First-principles data

According to r2SCAN on r2SCAN+rVV10 geometries, a free-standing (001) film of 6 cation layers cut from polar orthorhombic (Pca21) ZrO2 (polar axis c, 1×2 cell, with 2 × (OH⁻ added on the positive face and H⁺ added on the negative face), doped with 1 La for Zr and 1 interstitial H per 53 Å² cell, dopants in the outermost cation layer at the polarization's positive face) (remark: not checked against measurements; sensitive to the arrangement of H) has a vacuum-level step change ΔΔE_vac (doped minus undoped, positive minus negative side of the polarisation) of -0.29 eV.

At the PBEsol on r2SCAN+rVV10 geometries level, an unsupported (101) nanosheet comprising 6 cationic layers of t-ZrO2 (P42/nmc) (indexed on a 3.6 × 3.6 × 5.2 Å cell, with 2 H2O taken up on each face, doped with 1 Al for Zr and 1 interstitial H per 45 Å² cell, dopants in the outermost cation layer) (remark: not checked against measurements; sensitive to the arrangement of H) shows a change in E_vac(dopant side) − E_vac(far side) due to doping of 0.28 eV.